* diamond cubic Si, B–Se complex (B_{Si}–Se_{Si}), charge +1, C3v symmetry, local vibrational mode: the only one, 2-fold degenerate: r2SCAN meta-GGA KE(defect B)/KE(mode) 0.79, largest single-atom fractional contribution to the mode kinetic energy among the 3 Si neighbors 2.07 Å away from the B of the defect 0.07, fraction of the mode's kinetic energy on a Si atom 2.07 Å from the defect's B atom (2nd largest fraction among 3 such atoms) 0.07, 3rd highest kinetic energy distribution (KED) fraction among the 3 silicon atoms 2.07 Å from the defect's boron 0.07
* elementary step CH3CH(CH3)CH(CH3)CH3* + * → CH3CH(CH3)C(CH3)CH3* + H* on Ru(0001): harmonic transition-state theory on r2SCAN+rVV10//rev-vdW-DF2 (remark: the same calculation in rev-vdW-DF2 missed its lab check on barriers) lg(k_fwd/s⁻¹) at 200 °C 5.4, lg(k_fwd/s⁻¹) at 300 °C 6.6, lg(k_fwd/s⁻¹) at 400 °C 7.4, log10(k_rev/s⁻¹) at 300 °C, per site at unit coverages 6.1, common logarithm of the reaction probability per molecule striking the surface from the gas at 300 °C -1.6
* Mg substituting for Al at the 180° domain wall on (21-30) in wurtzite AlN, IDB* structure, kink-kink separation 2.5 cells, kink-mediated wall motion using the existing kinks, defect charge state q = -1, areal density 1/(123 Å²) on the wall: HSE06 on r2SCAN+rVV10 geometries (remark: not checked against measurements) clean-wall barrier for an equal wall area 1.497 eV
* sapphire (Al2O3), O vacancy defect (Vac_{O}), ground-state configuration in each charge state: r2SCAN meta-GGA (remark: not checked against measurements) lowest principal value of the elastic dipole tensor for q = +2, E_F = E_VBM (positive = expansive) -0.1 eV, intermediate principal double-force moment of the defect (elastic dipole, positive = expansive), charge +2, Fermi level at the top of the valence band 1.2 eV, highest principal component of the elastic dipole tensor, P_max (charge state +2, Fermi level at the valence band maximum, positive for expansion of the host) 17.1 eV
* NH2/NH-terminated a-Si3N4 (4.3 NH2 nm⁻², 4.3 NH nm⁻²), etch step (*N)3Si(NH2) + H2O(g) → (*N)2Si(NH2)(OH) + *NH (H2O breaking the Si-N back bond), Si site, reactant r(Si-N) = 1.72, 1.75, 1.77, 1.77 Å, rupture of the 1.77 Å bond, A_cell = 1.16 nm²: r2SCAN+rVV10 (remark: its edge-sharing tetrahedra may be unusually reactive; one patch of a glass that a learned potential made; one site of one small amorphous model; the surface is metastable, as it has a lower form) equilibrium length of the product's new Si-O bond 1.64 Å, equilibrium length of the product's new N-H bond 1.02 Å
* an extra O atom in amorphous Al60Ti40, mean over cells, without zero-point energy: RPBE on rescaled r2SCAN geometries (remark: not checked against measurements; for H in metallic glasses such barriers are mostly above the measured ones; a learned potential made the glass) per-atom permeation barrier with respect to gaseous triplet O2 -2.50 eV, activation barrier for diffusion 1.68 eV
* breakdown of Mo(C2H5)F already adsorbed on molybdenum (110) into MoF* and C2H5*: RPBE//rev-vdW-DF2 activation energy from the adsorbed reactant 0.59 eV
* h-BN-like bulk Al0.75Sc0.25N (layers kept flat) with 18.8% of the cations replaced by Zn and 6.25% of the N atoms removed for charge compensation, fully relaxed Al27Sc12Zn9N45 supercell, one special quasi-random structure: DFT-LDA (remark: not checked against measurements) total energy relative to the wurtzite structure 14.8 meV per formula unit
* interstitially B-doped Σ9 (221)[1-10] STGB in NiAl (structure type CsCl), 1.35 solute atoms/nm²: RPBE (remark: not checked against measurements; a lower structure may exist) segregation energy at the most favourable site relative to the corresponding bulk NiAl site, negative if bound -1.66 eV
* naldrettite (Pd2Sb), after r2SCAN structural relaxation, unit cell with a < c < b: HSE06 hybrid DFT ⟨v_F⟩ 6.38 ×10⁵ m/s
* hydroxylated monoclinic ZrO2(-111), with 4.5 bridging OH per nm², etch step HCl(g) → Cl (on 1 Zr) + H (on 1 O) (HCl splitting its H-Cl bond, starting over Zr and O), 1.33 nm² surface cell: HSE06-D3(BJ)//r2SCAN+rVV10 (remark: not checked against measurements) reaction energy from separated reactants to product -1.68 eV
* H transfer from adsorbed CpH to the Al-terminated Al3Ti(110) surface to leave adsorbed Cp: harmonic transition-state theory on RPBE//rev-vdW-DF2 lg(k_fwd/s⁻¹) at 200 °C 7.1, lg(k_fwd/s⁻¹) at 300 °C 8.3, lg(k_fwd/s⁻¹) at 400 °C 9.2, common logarithm of the reaction probability per molecule striking the surface from the gas at 300 °C -9.4